DFT results

K3V5O14 (P31m), electron carriers | HSE06 + SOC | Seebeck coefficient α for a doping density of 1e+18/cm³ at 900 K: -776 μV/K | Seebeck coefficient α for a doping density of 1e+19/cm³ at 900 K: -578 μV/K | Seebeck coefficient α for a doping density of 1e+20/cm³ at 900 K: -380 μV/K | Seebeck coefficient α for a doping density of 1e+21/cm³ at 900 K: -180 μV/K